DFT results

Q: What does r2SCAN+U shifted to the HSE06 gap give for Na2U2O5F2 in I4/mmm?
A: The RI at 589 nm (polarization ⊥ c) is 1.89 and the refractive index at 589 nm for light polarized along c is 1.78.

Task: estimate the r²SCAN result for TiTaCr in Imma, orthorhombic.
Answer: G-modulus 48.0 GPa, Young's modulus (Y) 128 GPa, transverse contraction ratio 0.34, mass density 9.53 g/cm^3, bulk modulus (K) 131 GPa and universal anisotropy index (5G_V/G_R + K_V/K_R − 6) 0.57

Q: What does r²SCAN give for Rb2AcPuO6 in Fm-3m, cubic?
A: The E_hull is 0.0 meV per atom, the cohesion energy is 5.21 eV per atom, the mass density is 6.84 g/cm^3 and the formation energy per atom including spin-orbit coupling is -2.740 eV per atom.

Task: estimate the r²SCAN result for Hf3NbSn2C2 in P3m1, trigonal.
Answer: B_0 155 GPa

Q: What does r2SCAN+rVV10 give for Ba6As2NS in P21/c, monoclinic?
A: The Fermi-level density of states is 0.29 per eV per atom.

Q: What does HSE06 give for Ba3SrU2O9 in C2, monoclinic?
A: The largest unsigned sphere-projected magnetic moment among uranium sites is 0.86 Bohr magnetons.

Task: estimate the r2SCAN + SOC result for CaBi2O(PO4)2 in Pnma, orthorhombic.
Answer: hole-band spin splitting 0.00 meV, linear spin-splitting coefficient for holes 0.00 eV Å, spin-orbit-induced spin splitting in the conduction band 0.00 meV and linear spin-splitting coefficient of the conduction band 0.00 eV Å

Task: estimate the r2SCAN+rVV10 result for USbTe in P4/nmm.
Answer: ⟨q_Bader⟩(U) 1.60 e, ⟨q_Bader⟩(Sb) -0.54 e and ⟨q_Bader⟩(Te) -1.06 e

Q: What does r2SCAN+rVV10 give for Ba2ZnPN in P21/m, monoclinic?
A: The B_0 is 50 GPa.

Q: What does r²SCAN give for CrCu4Sn in F-43m, cubic?
A: The V_zz(Cr) is 0.00 ×10²¹ V/m², the V_zz(Cu) is -5.59 ×10²¹ V/m², the η of the EFG at Cu is 0.00, the magnitude of C_Q(Cu) is 29.7 MHz, the highest ν_NQR(Cu) is 14.9 MHz and the V_zz(Sn) is 0.00 ×10²¹ V/m².

Q: What does r²SCAN give for VCoGa2 in P4/mmm?
A: The interband imaginary permittivity ε″ at 3 eV is 11 and the interband imaginary permittivity ε″ at 5 eV is 11.

Q: What does r²SCAN give for CoNi2Pt3 in Cmmm, orthorhombic?
A: The absolute local spin moment on Co including SOC is 2.19 Bohr magnetons, the absolute local spin moment on Ni including SOC is 0.94 Bohr magnetons, the absolute local spin moment on Pt including SOC is 0.37 Bohr magnetons and the net spin moment with SOC is 4.90 μB per formula unit.

Task: estimate the r²SCAN result for NaAlSe2 in I4/mcm, tetragonal.
Answer: electron mass m* in the basal (ab) plane 0.23 m₀ and c-axis electron effective mass 0.21 m₀

Task: estimate the r2SCAN+rVV10 result for RbYCuBr6 in P1, triclinic.
Answer: effective mass of holes at 10° to the b-axis 6.1 m₀, hole effective mass m_h* at 14° from [001] 16 m₀ and m_h at 17° to the (100) plane normal 27 m₀

Task: estimate the r²SCAN result for Eu2Ta2O7 in Cmcm, orthorhombic.
Answer: interband imaginary permittivity ε″ at 0.5 eV 6.3, interband imaginary permittivity ε″ at 0.75 eV 8.3, interband imaginary permittivity ε″ at 1 eV 3.6, interband imaginary permittivity ε″ at 1.25 eV 2.8, interband imaginary permittivity ε″ at 1.5 eV 1.5 and interband imaginary permittivity ε″ at 2 eV 1.3

Task: estimate the r²SCAN result for Hf2BN in Cmcm, orthorhombic.
Answer: width of the hyperbolic region 0.00 eV and mean ε2 over 800–2500 nm (interband only, no Drude term) 35

Q: What does r2SCAN+U give for YMnO3 in P63cm, hexagonal?
A: The volume magnetization μ_0M is 0.25 T.
Experimentally, YMnO3 (hexagonal, P63cm) has a saturation moment per atom of 0.04 μB (in a saturating field, average per Mn over oxygen-deficient strained film on Al2O3 with coexisting ferromagnetic and antiferromagnetic regions, SQUID magnetometry).

Task: estimate the r²SCAN result for CdZnSeS in P3m1, trigonal.
Answer: number of electrons in occupied 3p states per S atom 5.2 and S 3p-band center vs. VBM (occupied states) -2.31 eV

Q: What does r2SCAN+rVV10 give for C3H10BF4N in P21/m, monoclinic?
A: The ⟨q_Bader⟩(C) is 0.25 e, the ⟨q_Bader⟩(H) is 0.13 e, the ⟨q_Bader⟩(B) is 2.52 e, the ⟨q_Bader⟩(N) is -1.09 e and the ⟨q_Bader⟩(F) is -0.86 e.

Task: estimate the r²SCAN result for CeGd4N5 in I4/m, tetragonal.
Answer: NN Ce–N separation 2.47 angstrom and NN Gd–N separation 2.47 angstrom

Task: estimate the r2SCAN+rVV10 result for GeHTe in P-1.
Answer: calculated VBM–CBM gap 0.17 eV

Q: What does r2SCAN+U+rVV10 give for CsNiI3 in P63/mmc?
A: The m_e* is 4.40 m₀.

Q: What does r²SCAN give for La4Pt3Cu in Pmm2, orthorhombic?
A: The number of electrons in occupied 5d states per La atom is 2.1, the lanthanum 5d band centre (filled states only, Fermi level at zero) is -2.46 eV, the number of electrons in occupied 4f states per La atom is 0.2, the lanthanum 4f band centre (filled states only, Fermi level at zero) is -2.35 eV, the number of electrons in occupied 5d states per Pt atom is 8.9 and the platinum 5d band centre (filled states only, Fermi level at zero) is -3.44 eV.

Q: What does r2SCAN+rVV10 give for KTlAg2Br6 in R3, rhombohedral?
A: The ab-plane hole mass is 1.9 m₀ and the hole mass parallel to the c-axis is 1.2 m₀.